First-principles data

AlScN<sub>2</sub> in Pna2<sub>1</sub>, neutral N monovacancy (site 2 of 2), 32-atom supercell, referenced to the pure elements
functional: r2SCAN+rVV10
remark: doubtful: it includes the strain energy of another functional's geometry
E<sub>form</sub>: 5.3 eV